First-principles data

Compound; Symmetry; Theory; Heat of formation [eV atom⁻¹]
Cs2Zr11Al3Sb2; I4/mmm; r²SCAN; -0.37
monoclinic BaBiO3; C2/m; r²SCAN+rVV10; -2.07
Ti2TaGe2C2; R-3m; r²SCAN; -0.65
Mg2BN2F; P-6m2; r²SCAN+rVV10; -1.78
LaBiAl2O6; Cmc2_1; r²SCAN; -2.93
InAl2Sb3; C222; r²SCAN+rVV10; -0.22
Mg5In2; Ibam; r²SCAN+rVV10; -0.12
Y2AgSe; Cmcm; r²SCAN; -1.18
Ca3Al2Hf2SiO12; I4_1/acd; HSE06; -3.33
La9Ta2PoO21; P1; r²SCANh; -3.41
Ag2BiO4; C2/c; r²SCAN; -0.56
HfTcSi2; Pbam; r²SCAN; -0.72